First-principles data

CsPa6Te2 (I4/mmm, #139); r2SCAN+rVV10; calculated density 11.75 g/cm3; formation energy ΔE_cp relative to the most competing phases 118 meV atom⁻¹; E_coh per atom 5.64 eV/atom; total DOS at the Fermi energy 1.44 per eV per atom
La7ThTa7SiO32 (P1); r2SCANh; calculated density 7.85 g/cm3; formation energy ΔE_cp relative to the most competing phases 41 meV atom⁻¹
NiRh2V5 (P-4m2, #115); r²SCAN; calculated density 8.24 g/cm3; E_coh per atom 5.15 eV/atom; total DOS at the Fermi energy 0.762 per eV per atom
B16Bi8Fe7O48Pr (R-3, #148); r2SCAN+U; calculated density 5.86 g/cm3; formation energy ΔE_cp relative to the most competing phases 26 meV atom⁻¹
Ge3Rh2Te3 (Cc, #9); r2SCAN+rVV10; calculated density 7.62 g/cm3; formation energy ΔE_cp relative to the most competing phases 120 meV atom⁻¹; E_coh per atom 4.22 eV/atom; total DOS at the Fermi energy 0.16 per eV per atom
Y3Sc7O14 (Cm); GGA-PBEsol; calculated density 4.88 g/cm3; formation energy ΔE_cp relative to the most competing phases 14 meV atom⁻¹; total DOS at the Fermi energy 0.11 per eV per atom
AsGeRe3W25 (P4mm, #99); r²SCAN; calculated density 18.60 g/cm3; formation energy ΔE_cp relative to the most competing phases 48 meV atom⁻¹; E_coh per atom 7.58 eV/atom; total DOS at the Fermi energy 0.53 per eV per atom
antimony phosphide (P2/m, #10); r2SCAN+rVV10; calculated density 5.10 g/cm3; E_coh per atom 3.10 eV/atom; total DOS at the Fermi energy 0.13 per eV per atom
ruthenium monosilicide (Pnma, #62); GGA-PBEsol; calculated density 8.08 g/cm3; formation energy ΔE_cp relative to the most competing phases 105 meV atom⁻¹; total DOS at the Fermi energy 0.66 per eV per atom [expt.: RuSi (cubic): density 8.246 g/cm³]
As4CoO32Pr8V3 (I-4, #82); r²SCAN; calculated density 5.72 g/cm3; formation energy ΔE_cp relative to the most competing phases 30 meV atom⁻¹
LaMo4NO15Pb3 (P1, #1); r2SCAN+rVV10; calculated density 6.64 g/cm3; formation energy ΔE_cp relative to the most competing phases 12 meV atom⁻¹; E_coh per atom 5.65 eV/atom
As2OSr4 (I4/mmm, #139); r2SCAN+rVV10; calculated density 4.52 g/cm3; formation energy ΔE_cp relative to the most competing phases -44 meV atom⁻¹; E_coh per atom 4.27 eV/atom
CuMgSm (P-62m, #189); r²SCAN; calculated density 5.97 g/cm3; formation energy ΔE_cp relative to the most competing phases 8 meV atom⁻¹; total DOS at the Fermi energy 0.84 per eV per atom
NaNi3O6 (C2/m); r2SCAN+U+rVV10; calculated density 4.36 g/cm3; formation energy ΔE_cp relative to the most competing phases 31 meV atom⁻¹
Au3Tm (I4/mmm, #139); r²SCAN; calculated density 16.43 g/cm3; formation energy ΔE_cp relative to the most competing phases 48 meV atom⁻¹; total DOS at the Fermi energy 0.38 per eV per atom
CoNd2O4 (I4/mmm, #139); HSE; calculated density 7.06 g/cm3; formation energy ΔE_cp relative to the most competing phases 53 meV atom⁻¹